Calculated properties

According to r2SCAN meta-GGA, RbBS3 (P2_1/c, no. 14) has a density of 2.67 g/cm³, an energy above competing phases of -1 meV/atom and a cohesive energy of 4.00 eV/atom.
At the r2SCAN+rVV10 level, Rb2In2As2O (P63/mmc) shows a density of 4.99 g/cm³, an energy above competing phases of 77 meV/atom and a cohesive energy of 3.13 eV/atom.
At the r2SCAN+U level, SrMgFe4O7 (Cc) shows a density of 4.59 g/cm³ and an energy above competing phases of 81 meV/atom.
At the r2SCAN meta-GGA level, Li2CaSiO4 (I-42m, no. 121) shows a density of 2.97 g/cm³ and an energy above competing phases of -19 meV/atom.
At the r2SCAN+U level, MnFeSiO4 (Pnma, no. 62) shows a density of 4.27 g/cm³ and an energy above competing phases of 8 meV/atom. As measured, MnFeSiO4 (Pnma) has a density of 4.249 g/cm³ (olivine, 298 K, X-ray diffraction).
According to r2SCAN meta-GGA, half-Heusler VCoSb has a density of 7.84 g/cm³, an energy above competing phases of 53 meV/atom, a cohesive energy of 4.16 eV/atom and a states at Fermi level of 0.96 per eV per atom.
According to r2SCAN meta-GGA, Mg16Al13 (I-43m, no. 217) has a density of 2.17 g/cm³, an energy above competing phases of 21 meV/atom, a cohesive energy of 2.56 eV/atom and a states at Fermi level of 0.32 per eV per atom.
According to r2SCAN meta-GGA, Mg3WN4 (Pmn21) has a density of 5.07 g/cm³, an energy above competing phases of -149 meV/atom and a cohesive energy of 5.11 eV/atom.